At the r²SCAN+rVV10 level, a surface Rh atom (bonded to 9 Rh, and to P of the adsorbate; level with the adsorbate-free surface's top heavy atom; one of 2 alike) beside reacted PCl3 (split into P (on Rh) and 3 × Cl (on Rh)) on pristine rhodium (111) substrate (surface coverage 1.01 nm⁻²) (remark: other products may be lower) shows a shortest bond length Rh-Rh of 2.63 Å, a longest bond length Rh-Rh of 2.78 Å and a bond length Rh-P (to the adsorbate) of 2.21 Å.